Computed values

HSE gives RbIn₂TlSe₄ (P6̄m2, no. 187) (biaxial ε∥ = -1%, (101̄0) plane) a calculated band gap of 1.28 eV.

DSH gives Cs₂ZnPo₂ (P1̄, no. 2) a calculated band gap of 2.49 eV.

HISS predicts that Ba₄AgAu₃As₂P₂ (Imm2, no. 44) has a calculated band gap of 0.00 eV.

HISS predicts that CsRbHOCl (P1, no. 1) (biaxial ε∥ = -0.75%, (001) plane) has a calculated band gap of 5.53 eV.

GW (G0W0 from HSE06) gives KRbLaBiSe4 (P2/m) a calculated band gap of 2.83 eV.

HSE06+D3(BJ) gives AuO2F6 (P-1) (at 4 GPa) a calculated band gap of 2.25 eV.

HSE gives Au₄Ca₄BiSb₃ (P4̄3m, no. 215) a calculated band gap of 0.00 eV.

DD-RSH-CAM+SOC predicts that SrAlSiO₄F (C2/c, no. 15) has a calculated band gap of 9.43 eV.

HSE12 predicts that Pd₂CuAl₄ (P4/mmm, no. 123) has a calculated band gap of 0.00 eV.

HSE gives BaSrNF (R3m) a calculated band gap of 2.83 eV.

HSE predicts that Y₆AlGaN₂ (Fm3̄m, no. 225) (shear strain of +2.25% between the [110] and [001] directions) has a calculated band gap of 0.00 eV.

HSEsol predicts that VCr (C2/c, no. 15) has a calculated band gap of 0.00 eV.